Computed values

Q: What does HSE06 give for Cs2K2MgIn2As4 (space group Pban)?
A: The computed band gap is 1.58 eV.

Task: estimate the r2SCAN+rVV10 result for YS (space group P4mm).
Answer: formation energy -2.26 eV per atom

Task: estimate the PBEsol result for Ca5LaGe3 (space group P3m1).
Answer: density 3.41 g/cm³ and states at Fermi level 0.54 per eV per atom

Q: What does r2SCAN give for Sc8HfB12N2F (space group R3m) (remark: the magnetic order is undecided)?
A: The net magnetic moment is 0.04 μB per atom.

Task: estimate the rev-vdW-DF2 result for Ta6NbPdSe (space group P4/nmm).
Answer: volume 17.9 Å³ per atom

Q: What does r2SCAN+rVV10 give for CsAl2SbTe2 (space group P-4m2)?
A: The formation energy is -0.70 eV per atom.

Task: estimate the r2SCAN result for TiBeGe (space group P63/mmc).
Answer: volume 13.3 Å³ per atom

Task: estimate the r2SCANh result for Mg15BeSnSi15As32 (space group P1).
Answer: formation energy -0.42 eV per atom